Calculated properties

According to DFT-PBEsol, CsK2MnO4 (I-42m) (remark: doubtful) has a hole conductivity effective mass (directional harmonic mean) of 6.117 m₀.
According to DFT-r2SCAN, Ta₂V₃W (R3̄m, No. 166) (biaxially strained by +2% in the (112̄0) plane) has an elastic strain energy of 12.85 meV/atom and a ⟨σ_∥⟩ (tension positive) of 6.429 GPa.